We ran HSE12s on a neutral Ni-on-Al antisite (NiAl) (13-fold site) in Al₄Ni (I4/mmm, No. 139) (simulation box of 45 atoms) and found that its density of states within about 0.4 eV of the Fermi level is 0.306 states/eV per atom.